Computed values

- MoSi$_{2}$ (#139), cleavage fracture on a (001) plane decorated with In_Si substitutional defects, C11b structure, In sheet of 2.44 nm⁻² or 1 per 4 primitive surface cells, uncharged cell, fracture plane between atomic layers spaced 1.33 Å, Si outermost on each face: r2SCAN cohesive stress at a rigid separation of 0.25 Å 22.5 GPa, cohesive stress at a rigid separation of 0.45 Å 28.8 GPa, cohesive stress at a rigid separation of 0.61 Å 29.9 GPa, cohesive stress at a rigid separation of 0.65 Å 29.9 GPa, cohesive stress at a rigid separation of 0.9 Å 27.2 GPa, cohesive stress at a rigid separation of 1.4 Å 16.3 GPa
- TaN (P-62m), cleavage on the (10-11) plane, ε-phase structure, cut between atomic planes 0.53 Å apart, with N outermost on both sides: r2SCAN (remark: r2SCAN probably overstates the clean faces' magnetism) cohesive stress at a rigid separation of 1.4 Å 16.2 GPa, cohesive stress at a rigid separation of 1.9 Å 7.15 GPa, cohesive stress at a rigid separation of 2.6 Å 2.67 GPa, cohesive stress at a rigid separation of 3.6 Å 0.69 GPa
- ZrAl$_{3}$ (#139), cleavage fracture on (101) planes, D0_23, cut across a 0.49 Å interplanar spacing, symmetric Al termination: r2SCAN cohesive stress at a rigid separation of 0.15 Å 11.4 GPa, cohesive stress at a rigid separation of 0.3 Å 18.9 GPa, cohesive stress at a rigid separation of 0.45 Å 23.1 GPa, cohesive stress at a rigid separation of 0.6 Å 24.9 GPa, cohesive stress at a rigid separation of 0.67 Å 25.1 GPa, cohesive stress at a rigid separation of 0.8 Å 24.5 GPa
- Cu (#225), cleavage fracture on a (111) plane decorated with Al_Cu substitutional defects, Γ_Al = 2.01 nm⁻² (1 per 9 primitive 2D cells), cell charge q = 0, cleaved between atomic planes spaced by 2.06 Å: r2SCAN cohesive stress at a rigid separation of 0.25 Å 18.6 GPa, cohesive stress at a rigid separation of 0.45 Å 22.0 GPa, cohesive stress at a rigid separation of 0.65 Å 21.0 GPa, cohesive stress at a rigid separation of 0.9 Å 17.5 GPa, cohesive stress at a rigid separation of 1.4 Å 10.4 GPa, cohesive stress at a rigid separation of 2.2 Å 3.85 GPa
- CuPd (#221), cleavage fracture on (110) planes, separated between two adjacent mixed Cu–Pd layers, originally 2.11 Å apart: r2SCAN cohesive stress at a rigid separation of 0.15 Å 13.5 GPa, cohesive stress at a rigid separation of 0.3 Å 20.4 GPa, cohesive stress at a rigid separation of 0.45 Å 23.2 GPa, cohesive stress at a rigid separation of 0.5 Å 23.2 GPa, cohesive stress at a rigid separation of 0.6 Å 22.9 GPa, cohesive stress at a rigid separation of 0.8 Å 20.8 GPa